Compound & System & Functional & Result \\
\hline
gaseous YH(OiPr)2⁻ & doublet, anion of: hydridodiisopropoxoyttrium & ωB97X-D3(BJ) & Y–H distance (center to ligand) 2.068 angstrom; Y–O distance (center to ligand) 2.051 angstrom; ∠H–Y–O 107 °; angle subtended at Y by two O atoms 110 ° \\
gaseous YH(tBu)2 & name: bis(tert-butyl)hydridoyttrium & ωB97X-D3(BJ) & Y–H distance (center to ligand) 2.027 angstrom; Y–C distance (center to ligand) 2.309 angstrom; angle subtended at Y by two C atoms 120 °; smallest ∠(C–Y–H) 118 °; widest angle at yttrium between Y–C and Y–H bonds 119 ° \\